Simulation summary

rev-vdW-DF2 gives HfTaC2 (Pm) a density of states within about 0.4 eV of the Fermi energy of 0.255 states/eV per atom.